First-principles data

K2PdO2 (Cmc2_1, orthorhombic), neutral Li(i), 30-atom simulation cell / HSE06 hybrid DFT / computed E_LUMO − E_HOMO: 1.654 eV / net μ_spin per cell: 1 Bohr magnetons / highest spin moment of any atom: 0.716 Bohr magnetons
Ti2MoCo (Fm-3m, cubic), Hf(Ti), substituted fraction x = 1/16 / MS0 (remark: doubtful: it includes the strain energy of another functional's geometry) / ΔE_sub: 0.21 eV
BaIn (Cmcm), (010) surface, 18.7 Å film / DFT (PBEsol) / work function: 2.16 eV
KSnF3 (R-3), (10-11) surface, 16.0 Å film / HISS / computed lowest direct bandgap: 5.046 eV